{"compound": "clean 2×1-reconstructed Ge(001) surface", "system": "band of the wag of BH2 bonded to two Ge (one mode per cell) at the reacting site after the step BH3(g) → BH2* + H* (at the two atoms of one dimer (bare Ge and bare Ge)), computational cell 2.6 nm² in area", "method": "r2SCAN+rVV10", "remark": "not checked against measurements; other bonds also changed, which the equation doesn't show; the product may have lower forms", "IR intensity per cell with the field normal to the surface [km/mol]": 0.8}
{"compound": "extra O atom at an interstitial site near the amorphous ZrO2/amorphous Al2O3 interface", "system": "5.1 Å from interface 2 in a-Al2O3, bonded to 2 O for q = +2 and to 3 Al for q = -2, E_F at the VBM of a-ZrO2, relative to O2 molecules", "method": "HISS", "remark": "one site in one model; its depth differs with its charge; not checked against measurements", "ΔE_f, charge state +2 [eV]": -2.06, "ΔE_f, charge state +1 [eV]": -0.41}
{"compound": "otherwise H-saturated 4H-SiC(0001)", "system": "reaction PH3(g) → PH2* + H* (dissociative adsorption) at two neighbouring top atoms (bare Si and bare Si), slab model with a 0.98 nm² lateral cell", "method": "r2SCAN+rVV10", "remark": "this method missed its lab check on barriers; a spin crossing wasn't calculated; its electronic state is in doubt", "transition-state energy relative to the separated reactants [eV]": -0.94}
{"compound": "adsorbed manganese cluster of 5 atoms on clean RuAl(110)", "system": "best structure from the search, no reaction with the substrate", "method": "r2SCAN+rVV10", "remark": "this method missed its lab check; a larger cell may hold a lower, longer shape; the program warned about an electronic state; the slab's magnetism may be an artefact", "reaction energy for cluster(N) → cluster(N−1) + isolated adatom, all adsorbed [eV]": 0.36}
{"compound": "tetragonal (P42/nmc) HfO2 with Mg on 3.12% of the cation sites, compensating vacancies on 1.56% of the O sites and uncompensated vacancies on 1.56% of the O sites", "system": "stress-free, one quasi-random Hf31MgO62 cell", "method": "HSE06 on r2SCAN+rVV10 geometries", "remark": "not checked against measurements; the tetragonal cell is distorted, and is tetragonal only on average", "theoretical band gap (counting any defect levels) [eV]": 2.46}
{"compound": "indium gallium zinc oxide", "space_group": "No. 10", "system": "N on the O site paired with W on the In site, Ga and Zn ordered in rows, charge +1, spin 1/2, on the In site with 6 O at a mean 2.19 Å and the O site with 1 Ga and 3 In at a mean 2.15 Å, about Cs symmetry, nucleus: O with 1 W at 2.02 Å, 1 Zn at 2.04 Å and 2 In at 2.22 to 2.23 Å, 2.02 Å from the atom with the most spin, mean of 2 alike", "method": "PBEsol on HSE06 geometries", "remark": "sensitive to the k-mesh", "isotropic hyperfine interaction with the oxygen-17 nucleus [MHz]": -11.9, "anisotropic part b of the ¹⁷O hyperfine interaction (A∥ = a_iso + 2b) [MHz]": -3.18, "Voronoi spin population of the atom [electrons]": 0.037}
{"compound": "amorphous indium zinc oxide with an atomic In:Zn ratio of 1:1", "system": "Zn atom (bonded to 3 O; to 4 O without the defect; 1.95 Å from the defect) at an O vacancy (charge 0; the missing O was bonded to 1 In and 3 Zn; nearest metals In at 1.5 Å, Zn at 1.9 Å, Zn at 2.2 Å, Zn at 2.9 Å and Zn at 3.3 Å)", "method": "HSE06 on r2SCAN geometries", "remark": "such values missed their lab check; a learned potential made the glass", "⁶⁷Zn quadrupole coupling constant (C_Q) [MHz]": -30.1}
{"compound": "α-calcium difluoride", "system": "Cr in an interstitial position", "method": "DFT (r2SCAN)", "Bader charge on Cr for defect charge state q = +4 [e]": 2.22, "Bader charge on Cr for defect charge state q = +3 [e]": 1.99, "Bader charge on Cr for defect charge state q = +2 [e]": 1.54, "Bader charge on Cr for defect charge state q = +1 [e]": 0.98, "Bader charge on Cr for defect charge state q = -1 [e]": -0.31, "Bader charge on Cr for defect charge state q = -3 [e]": -1.45}
{"compound": "amorphous In-Zn oxide (In:Zn = 1:5)", "system": "In atom (bonded to 5 O; 3.21 Å from the defect) at interstitial H (charge -1; as H on metal; nearest metals Zn at 1.6 Å, Zn at 1.6 Å, Zn at 2.6 Å, Zn at 2.7 Å and Zn at 2.9 Å)", "method": "DFT (r2SCAN)", "remark": "not checked against measurements; a learned potential made the glass; the structure isn't a minimum in HSE06; usually not the lowest form at this charge; includes a lasting rearrangement of the glass; without the cell's charged background, about 0.2 eV higher per unit of positive charge; with the core hole its sign may differ", "In 1s XPS binding energy shift (initial-state approximation) referenced to the mean of all In sites in the defect-free film [eV]": 0.08, "initial-state In 1s core-level shift (CLS) from the same atom's binding energy in the pristine structure [eV]": 0.12}
{"compound": "amorphous gallium zinc oxide with an atomic Ga:Zn ratio of 1:1", "system": "Zn atom (bonded to 4 O; 3.49 Å from the defect) at an O vacancy holding one H (charge -1; as H on metal; the missing O was bonded to 2 Ga and 1 Zn; nearest metals Ga at 1.2 Å, Ga at 1.7 Å, Zn at 2.7 Å, Ga at 3.5 Å and Zn at 3.6 Å)", "method": "DFT (r2SCAN)", "remark": "not checked against measurements; a learned potential made the glass; metals trap two of the electrons; without the cell's charged background, about 0.2 eV higher per unit of positive charge; with the core hole its sign may differ", "Zn 1s XPS binding energy shift (initial-state approximation) referenced to the mean of all Zn sites in the defect-free film [eV]": -0.06, "initial-state Zn 1s core-level shift (CLS) from the same atom's binding energy in the pristine structure [eV]": 0.06}
{"compound": "alpha-diarsenic tritelluride", "system": "Pd on the As site, at the 4i position with 6 Te nearest neighbours at 2.87 Å on average", "method": "r2SCAN+rVV10 with HSE06 band edges", "remark": "a further charge may be stable; this method missed its lab check", "highest stable charge state [e]": 1, "lowest stable charge state q [e]": 0.00}
{"compound": "a-InGaZnO (In:Ga:Zn = 1:4:1)", "system": "O atom (bonded to 3 Ga; to 2 Ga and 1 Zn without the defect; 2.73 Å from the defect) at interstitial H (charge -1; as H on metal; nearest metals Ga at 1.8 Å, In at 1.9 Å, Ga at 2.2 Å, Ga at 3.2 Å and Ga at 3.3 Å)", "method": "DFT (r2SCAN)", "remark": "not checked against measurements; a learned potential made the glass; usually not the lowest form at this charge; includes a lasting rearrangement of the glass; without the cell's charged background, about 0.2 eV higher per unit of positive charge; with the core hole its sign may differ", "O 1s XPS binding energy shift (initial-state approximation) referenced to the mean of all O sites in the defect-free film [eV]": -0.22, "initial-state O 1s core-level shift (CLS) from the same atom's binding energy in the pristine structure [eV]": 0.15}
{"compound": "(0001)-cut slab of B4 (wurtzite, P63mc) AlN with 7 cationic layers and vacuum on both sides", "system": "p(2×2), +P face capped with 3 OH⁻ and −P face with 3 H⁺, 1 La on Al sites per 33 Å², dopants in the top cation layer of the −P face", "method": "r2SCAN on r2SCAN+rVV10 geometries", "remark": "the same calculation in r2SCAN+rVV10 missed its lab check; includes a lasting rearrangement of the host", "segregation energy relative to the film center (negative if favorable) [eV per La]": -2.313}
{"compound": "w-aluminium nitride", "system": "Ge on the Al site paired with S on the N site, most stable geometry for each charge state", "method": "DD-r2SCAN", "remark": "not checked against measurements", "algebraically smallest eigenvalue of P_ij, the elastic dipole tensor, in the -1 charge state with E_F at the valence-band edge (positive if the crystal expands) [eV]": 28.4, "elastic dipole tensor, middle principal component, q = -1, E_F at VBM, positive if the defect expands the lattice [eV]": 28.6, "elastic dipole tensor, max. principal value (q = -1, E_F at VBM, > 0 for expansion) [eV]": 33.6}
{"compound": "isolated Ta adatom on strained Ru(0001) (in-plane ε_xx = ε_yy = −3%)", "method": "RPBE", "remark": "the same calculation in r2SCAN+rVV10 missed its lab check on metal adatoms", "atomic adsorption energy with respect to the isolated atom (negative means binding) [eV]": -6.984}
{"compound": "β-phase Si3N4 (0001) surface with areal densities of 6.0 NH2/nm² and 6.0 NH/nm²", "system": "band of the antisymmetric deformation of CH3 bonded to N (4 modes per cell) at the reacting site after the step N-Hf(NH2)(NMe2)2* + NH3 → N-Hf(NH2)2(NMe2)* + HNMe2 (earlier: Hf(NMe2)4 binds at N-H and loses NMe2 as HNMe2, then NH3 replaces the grafted group's NMe2 with NH2, releasing HNMe2), computational cell 1.5 nm² in area", "method": "r2SCAN+rVV10", "remark": "such values missed their lab check in r2SCAN+rVV10; the product may have lower forms", "ω_harm (lowest mode of the band) [cm-1]": 1455, "harmonic frequency ω of the band's highest-frequency mode [cm-1]": 1497, "harmonic vibrational wavenumber for light polarised along the surface normal [cm-1]": 1477, "harmonic wavenumber for an electric field parallel to the surface [cm-1]": 1469}
{"compound": "reaction Ir(C2H4)2(acac)* + O* → Ir(CH3C(O)CHC(CH2)O)(C2H4)2* + OH* on Ir(100)", "system": "acac: acetylacetonate", "method": "rev-vdW-DF2", "TS C···H distance (bond cleavage) [Å]": 1.54, "H-O bond length in the transition state (forming bond) [Å]": 1.10, "rigid-slab imaginary frequency at the first-order saddle point, given as a positive number [cm-1]": 309, "total net Bader charge of the adsorbed species in the TS geometry [e]": -0.95, "E_ZPE(TS) − E_ZPE(IS) [eV]": -0.10}
{"compound": "F/Si(100)-(2×1) (1 ML, one F per dimer atom)", "system": "N atom (bonded to 2 C and Sn; one of 3 alike) of intact adsorbed Sn(NMe2)4, surface coverage 0.85 nm⁻²", "method": "r2SCAN ΔSCF on r2SCAN+rVV10 geometries", "remark": "its lab check passed, but had no case like this; at best metastable, as a reacted form is lower", "N 1s core-level binding energy (CLBE, from the surface's pre-adsorption vacuum level, aligned to one measured peak) [eV]": 404.44}
{"compound": "rutile germanium(IV) oxide", "space_group": "No. 136", "system": "Sb on the Ge site paired with a Ge-site vacancy, charge -2, spin 1/2, about C1 symmetry, nucleus: Sb with 6 O at 1.86 to 2.04 Å, part of the defect, 4.44 Å from the atom with the most spin", "method": "DD-PBE0 on HSE06 geometries", "remark": "the sign means little, as η is near 1", "¹²¹Sb nuclear quadrupole coupling constant [MHz]": -160}
{"compound": "S-doped cubic BN (F-43m) with 6.25% of the N sites substituted (5.3×10²¹ cm⁻³)", "system": "neutral dopants arranged periodically, fixed undoped r2SCAN cell, without spin-orbit interaction", "method": "HSE06 on r2SCAN geometries", "remark": "not checked against measurements; the Fermi level is uncertain", "Fermi level position above the CBM [eV]": 1.100}
{"compound": "clean wz-ZnO(10-10) surface", "system": "N atom (in C6H18N3Sn; bonded to 2 C and Sn, and to Zn of the surface; one of 2 alike) of the adsorbed product of the step Sn(NMe2)4 → Sn(NMe2)3* + NMe2*, surface coverage 0.75 nm⁻²", "method": "r2SCAN on r2SCAN+rVV10 geometries", "remark": "the product may have lower forms", "ground-state QTAIM charge of N [e]": -1.22, "Q_Bader of N (final state, incl. core-hole charge) [e]": -1.19, "screening electrons gained by the adsorbate with the core hole (Bader count, which overstates charge transfer)": 0.28, "range of initial-state N 1s core-level shifts among like atoms (max − min) [eV]": 0.10}
{"compound": "transition state for diffusion of O into the Mo/Si-terminated tetragonal MoSi2(110) surface", "system": "5.6 oxygen adatoms per square nanometer (3 per cell), all left on the surface but the most weakly bound, which is between its best surface site and its best buried site no deeper than 2.15 Å", "method": "rev-vdW-DF2", "remark": "the saddle leads to a state with another adatom moved", "vibrational wavenumber of O in the frozen host (lower of two modes normal to the path) [cm-1]": 362, "vibrational wavenumber of O in the frozen host (upper of two modes normal to the path) [cm-1]": 575}
{"compound": "a-InGaZnO (In:Ga:Zn = 3:1:1)", "system": "O atom (bonded to 2 In and 1 Ga; 3.23 Å from the defect) at interstitial H (charge -1; as H on metal; nearest metals In at 1.9 Å, In at 2.2 Å, Ga at 2.8 Å, Zn at 2.9 Å and In at 2.9 Å)", "method": "HSE06 on r2SCAN geometries", "remark": "such values missed their lab check; a learned potential made the glass; usually not the lowest form at this charge", "¹⁷O C_Q [MHz]": -5.38}
{"compound": "α-cristobalite SiO2(101) with 4.9 single silanols per nm²", "system": "surface O atom (bonded to Si, and to Al of the adsorbate; 0.3 Å below the adsorbate-free surface's top heavy atom) beside the adsorbed product of the step O-AlMe2* + N2O → O-AlMe(OMe)* + N2 (earlier: AlMe3 monomer binds at O-H and loses Me as CH4), coverage 0.61 per nm²", "method": "r2SCAN ΔSCF on r2SCAN+rVV10 geometries", "remark": "its lab check passed, but had no case like this; the product may have lower forms", "O 1s core-level binding energy (CLBE, from the surface's pre-adsorption vacuum level, aligned to one measured peak) [eV]": 536.79, "O 1s CLS relative to the substrate component [eV]": -1.18, "initial-state contribution to the substrate-referenced oxygen 1s binding-energy shift [eV]": -1.12, "final-state component of the O 1s CLS (referenced to the substrate line) [eV]": -0.06}
{"compound": "nickel monoaluminide", "space_group": "No. 221", "system": "Ru_Ni–O_Ni pair (with O off-center), CsCl-type structure, 108-site supercell, pair separation 3.25 Å, lattice-site separation 2.86 Å, 2 shared host neighbors, O coordinated by 4 Al and 1 Ni", "method": "DFT (r2SCAN)", "relaxation volume difference ΔΩ_rel (pair minus sum of isolated defects) [Å³]": 0.8, "largest shift in position of any host atom [Å]": 0.31, "partial charge on ruthenium from Bader analysis [e]": -3.36, "nearest Ru–Al separation [Å]": 2.48, "offset Δr(Ru) from the lattice site [Å]": 0.08, "partial charge on oxygen from Bader analysis [e]": -1.71}
{"compound": "gas-phase protolysis Sc(MeCp)3 + N2H4 → Sc(NH2NH)(MeCp)2 + MeCpH", "system": "MeCpH: 1-methylcyclopentadiene", "method": "ωB97X-D3(BJ)", "298 K reaction entropy at 1 bar [J/(mol K)]": 15.6, "zero-point energy correction to the reaction enthalpy [kJ mol⁻¹]": -3.5}
{"compound": "a-Al2O3 with F coverage of 7.2 nm⁻²", "system": "surface Al atom (bonded to 2 F and O, and to F of the adsorbate; level with the adsorbate-free surface's top heavy atom) beside reacted CF2 (split into CF (on Al and O) and F (on Al)), surface coverage 0.90 nm⁻²", "method": "r2SCAN on r2SCAN+rVV10 geometries", "remark": "one small patch, and a learned potential made the glass; the surface is metastable, as it has a lower form; other products may be lower", "ground-state QTAIM charge of Al [e]": 2.51, "Q_Bader of Al (final state, incl. core-hole charge) [e]": 3.05}
{"compound": "gaseous SiCl2(NEt2)", "system": "name: dichloro(diethylamido)silicon", "method": "binary-encounter-Bethe (BEB) theory on G0W0 levels//ωB97X-D3(BJ)", "remark": "not checked against measurements", "energy of the electron-impact ionisation cross-section maximum [eV]": 70}
{"compound": "TaI5 + Al(N(CH3)2)3 → Ta(N(CH3)2)I4 + Al(N(CH3)2)2I (ligand exchange, gas phase)", "method": "ωB97X-D3(BJ)", "298 K reaction entropy at 1 bar [J/(mol K)]": 31.1, "zero-point energy correction to the reaction enthalpy [kJ mol⁻¹]": 1.6}
{"compound": "bare tetragonal SrTiO3(001), SrO-ended", "system": "recoil ejection of O from the surface, kick along the outward normal to the O atom, which has 1 O-Ti and 4 O-Sr bonds to the surface and is outermost, 1.21 nm² cell at 0 K, one trajectory after a recoil of 10.05 eV", "method": "r2SCAN molecular dynamics", "remark": "the fragment may still share charge with the slab where its flight was stopped", "pull-back force on O at 45.57 fs [eV/Å]": 0.85, "pull-back force on O at 53.79 fs [eV/Å]": 0.64}
{"compound": "bulk PbF2", "space_group": "Fm-3m", "system": "etch reaction PbF2(s) + 2 HI(g) → PbI2(g) + 2 HF(g)", "method": "r2SCAN+rVV10", "overall reaction energy per atom removed [eV]": 1.17}
{"compound": "Ca5Ti4O13 (Ruddlesden-Popper)", "system": "stress-free crystal, space group 36 (Cmc21), undistorted RP cell directions, a no longer than b", "method": "r2SCAN+rVV10", "remark": "not checked against measurements", "mean interoctahedral B–X–B bond angle [°]": 155.2, "maximum lattice angle deviation from 90° [°]": 0.7}